Within r²SCAN+rVV10, Rb3SbS4 (space group Pnma) is found to have a gap slope with pressure of 47.0 meV/GPa, a computed gap slope with log volume of -0.85 eV, a computed least direct gap slope with log volume of -0.85 eV and a hydrostatic bulk modulus of 18.1 GPa.

C8H6O2N2S4 (space group P-1) was studied in r²SCAN+rVV10, where its gap slope with pressure equals -175 meV/GPa, its computed gap slope with log volume equals 2.32 eV, its computed least direct gap slope with log volume equals 2.20 eV and its hydrostatic bulk modulus equals 13.2 GPa.

Within r²SCAN+rVV10, K2MnTe2 (space group Ibam) is found to have a gap slope with pressure of -31.7 meV/GPa, a computed gap slope with log volume of 0.65 eV, a computed least direct gap slope with log volume of 0.43 eV, a log moment slope with log volume of 0.11 and a hydrostatic bulk modulus of 20.6 GPa.

Within r²SCAN+rVV10, AsSeS (space group C2/m) is found to have a gap slope with pressure of -110 meV/GPa, a computed gap slope with log volume of 3.09 eV, a computed least direct gap slope with log volume of 1.55 eV and a hydrostatic bulk modulus of 28.0 GPa.